Simulation summary

crystal	symmetry	theory	result
SrPd$_{2}$GeSb	P4/nmm	r²SCAN	D(E$_{F}$) 0.49 per eV per atom
Sr$_{2}$GaSi	P2$_{1}$/m	r²SCAN	absorptive part of the interband relative permittivity at 0.5 eV 3.2; absorptive part of the interband relative permittivity at 0.75 eV 7.0; absorptive part of the interband relative permittivity at 1 eV 7.7; absorptive part of the interband relative permittivity at 1.25 eV 10; absorptive part of the interband relative permittivity at 1.5 eV 12; absorptive part of the interband relative permittivity at 2 eV 16
CsCl-type LiPd	-	r²SCAN	reflectivity at 450 nm 55 %; reflectivity at 550 nm 58 %; reflectivity at 633 nm 57 %; reflectivity at 650 nm 58 %
RaAu$_{2}$F$_{12}$	P-4m2	r2SCAN+rVV10	E$_{form}$ -1.71 eV per atom
Zr2Ga3Al3	Pmmm	r²SCAN	occupation n_3p per Al atom 2.0; centroid of the occupied Al 3p PDOS (E$_{F}$ = 0) -4.33 eV
C$_{8}$H$_{6}$Cl$_{2}$Cu$_{2}$N$_{4}$	P2$_{1}$/c	r2SCAN+rVV10	mean Bader effective charge Q$_{B}$ of Cu 0.78 e; mean Bader effective charge Q$_{B}$ of C 0.28 e; mean Bader effective charge Q$_{B}$ of N -0.76 e; mean Bader effective charge Q$_{B}$ of H 0.11 e; mean Bader effective charge Q$_{B}$ of Cl -0.69 e
La$_{4}$MgAg	P4/mmm	r²SCAN	mean Bader effective charge Q$_{B}$ of La 0.52 e; mean Bader effective charge Q$_{B}$ of Mg -0.65 e; mean Bader effective charge Q$_{B}$ of Ag -1.43 e
C6H12N6O10Zn	P-1	r2SCAN with spin–orbit coupling	spin-splitting energy ΔE (VB) 0.00 meV; VB spin-splitting coefficient α 0.00 eV Å; conduction-band spin splitting 0.00 meV; conduction-band spin-splitting coefficient α 0.00 eV Å
SrCa$_{2}$YS$_{4}$	P2/m	r²SCAN	lightness (L*) 30; a* value -2; CIELAB b* (+ yellow, − blue) -15; C*$_{ab}$ 15
K$_{2}$ZnSb(SH)S$_{3}$	P-1	r²SCAN	stiffness matrix element C$_{45}$ -0.4 GPa; stiffness matrix element C$_{46}$ 0.6 GPa; stiffness matrix element C$_{56}$ -0.1 GPa
ZrNbAs	Pmmn	r²SCAN	ρλ product along the least favorable axis 19.5 ×10⁻¹⁶ Ω m²
Ag$_{2}$GeTe$_{3}$	Cc	r2SCAN+rVV10	conduction-band effective mass 0.09 m_0